First-principles data

compound & space group & functional & result \\
\hline
La$_4$CSeS$_2$ & #10 & DFT (PBEsol) & lowest Γ-point phonon frequency excluding acoustic modes (imaginary reported as negative) 74.96 cm⁻¹; electron-phonon coupling strength λ 0.442; conduction-electron mean free path at room temperature 5.292 nm \\
In2GaN3 & P3m1 & MACE-MPA-0 (machine-learned potential) & lowest Γ-point phonon frequency excluding acoustic modes (imaginary reported as negative) 47.09 cm⁻¹ \\
AgC$_4$N$_3$ & #46 & rVV10 & lowest Γ-point phonon frequency excluding acoustic modes (imaginary reported as negative) 41.20 cm⁻¹ \\
MgLi2SbS4 & I-42m & PET-OMat-S (machine-learned potential) & lowest Γ-point phonon frequency excluding acoustic modes (imaginary reported as negative) 78.20 cm⁻¹ \\